HSE06 run on Ru2RhAl3 (No. 123), gold-on-rhodium substitution (Au_Rh), 1 in 4 finished: density of electronic states g(E) within roughly 0.4 eV on either side of the Fermi level = 0.314 states/eV per atom
r2SCAN run on Ti2NbAl9 (No. 12) finished: density of electronic states g(E) within roughly 0.4 eV on either side of the Fermi level = 0.331 states/eV per atom
PBEsol run on Zr2PtSi2 (No. 127) finished: density of electronic states g(E) within roughly 0.4 eV on either side of the Fermi level = 0.446 states/eV per atom
HSE12s run on Sc6Sb2As3Te (No. 12) finished: density of electronic states g(E) within roughly 0.4 eV on either side of the Fermi level = 0.215 states/eV per atom
r2SCAN+D3(BJ) run on Ti2Mo3S10 (No. 8), two-dimensional (2D) nanosheet, 2 layers finished: work function Φ = 6.21 eV
r2SCAN run on BaSr2TaN3 (No. 38) finished: average electron effective mass = 0.71 mₑ
HSE12s run on Fe4Pt2Pd3 (C2/m), (100) surface, 16.0 Å film finished: calculated bandgap = 0.00 eV
SOGGA run on NpAsS (100) (No. 129), 9.5 Å film finished: total magnetic moment per atom = 1.19 μ_B/atom
MACE-MPA-0 (machine-learned potential) run on alpha-Co (No. 194), chromium on a lattice site (Cr_Co), 1 in 36 finished: substitution energy E_sub = 0.38 eV
PBEsol run on Zr2Sn (P4/nmm), (100) surface, 4.1 Å film finished: density of electronic states g(E) within roughly 0.2 eV on either side of the Fermi level = 1.536 states/eV per atom
vdW-DF-C09 run on Cd2Ge2PAs3 (No. 5) finished: volume = 24.7 A^3/atom
LAK run on NbAl17 (R3m) finished: density of electronic states g(E) within roughly 0.4 eV on either side of the Fermi level = 0.385 states/eV per atom
r2SCAN-L run on Sn2Si7C3 (Cm) (remark: doubtful: it includes the strain energy of another functional's geometry) finished: formation energy = 0.42 eV/atom
r2SCAN run on AgCd2GaS2Se2 (No. 6), zinc-on-gallium substitution (Zn_Ga), 1 in 4 finished: substitution energy E_sub = -0.18 eV
PBEsol run on Al7P6As (No. 160), neutral missing aluminum atom (v_Al) (site 2 of 7), 56-atom cell, from the pure elements finished: formation energy = 4.67 eV
SevenNet-0 (machine-learned potential) run on Cs3YF6 (P-1), neutral F vacancy (site 3 of 3), 30-atom cell, from the pure elements finished: formation energy = 4.46 eV